First-principles data

Calculations on Sn4Se5S3 (space group Cm) (+1% strain applied along the [100] axis) with PBE yield an a-axis length of 13.41 Å, a b of 7.582 Å, a unit cell dimension c of 7.797 Å, a calculated density of 4.964 g/cm3, a mean nearest-neighbor separation of 2.671 Å and a minimum first-shell distance around Sn of 2.615 Å.
Calculations on HMnO2 (space group P21/c) (+3% strain applied along the [100] axis) with LDA yield an a-axis length of 5.189 Å, a b of 4.685 Å, a unit cell dimension c of 5.030 Å, a calculated density of 5.265 g/cm3, a mean nearest-neighbor separation of 1.371 Å and a minimum first-shell distance around O of 1.160 Å. Measurements on unstrained HMnO2 (manganite, P21/c) find a density of 4.33 g/cm³ (given as specific gravity).
Calculations on HgInGaTe4 (space group C2) with PBEsol yield an a-axis length of 8.654 Å, a b of 12.14 Å, a unit cell dimension c of 6.120 Å, a calculated density of 6.536 g/cm3 and a mean nearest-neighbor separation of 2.689 Å.
With r²SCAN, we obtain for ZrMoCN (space group P3m1) (-3% uniaxial strain along [0001]) an a-axis length of 3.148 Å, a unit cell dimension c of 5.461 Å, a calculated density of 7.552 g/cm3, a mean nearest-neighbor separation of 2.221 Å, a minimum first-shell distance around C of 2.173 Å and a longest C bond length in the first coordination shell of 2.367 Å.
With PBE, we obtain for Al3NPAs (space group P3m1) (-0.75% strain applied along the [0001] axis) an a-axis length of 3.694 Å, a unit cell dimension c of 9.102 Å, a calculated density of 3.100 g/cm3, a mean nearest-neighbor separation of 2.161 Å, a minimum first-shell distance around Al of 1.894 Å and a longest Al bond length in the first coordination shell of 2.444 Å.
Calculations on YScIn2N4 (space group P2/m) (-0.5% strain applied along the [100] axis) with PBEsol yield an a-axis length of 5.562 Å, a b of 3.333 Å, a unit cell dimension c of 5.759 Å, a calculated density of 6.938 g/cm3, a mean nearest-neighbor separation of 2.297 Å and a minimum first-shell distance around Y of 2.336 Å.
Calculations on ScTaO4 (scandium tantalate) (space group P21) (+0.5% strain applied along the [100] axis) with PBE yield an a-axis length of 5.084 Å, a b of 5.089 Å, a unit cell dimension c of 5.272 Å, a calculated density of 7.166 g/cm3, a mean nearest-neighbor separation of 2.028 Å and a minimum first-shell distance around O of 1.960 Å.
Calculations on CdInGaO4 (space group Imma) ((100) biaxial strain, ε = -2.25%) with PBE yield an a-axis length of 6.429 Å, a b of 6.352 Å, a unit cell dimension c of 8.847 Å, a calculated density of 6.636 g/cm3, a mean nearest-neighbor separation of 2.070 Å and a minimum first-shell distance around Cd of 2.179 Å.